DFT (PBE) run on Ba₂MoO₈W in No. 82 finished: formation energy = -2.63 eV per atom
DFT-LDA run on PdBr2 in R-3m, sheet, 1 layer (remark: doubtful: it includes the strain energy of another functional's geometry) finished: formation energy = -0.37 eV per atom
DFT (PBEsol) run on CN₅Ti₆ in No. 12 (remark: doubtful: it includes the strain energy of another functional's geometry) finished: formation energy = -1.98 eV per atom
DFT (PBEsol) run on TiSnSe4 in P2/m (remark: doubtful: it includes the strain energy of another functional's geometry) finished: formation energy = -0.68 eV per atom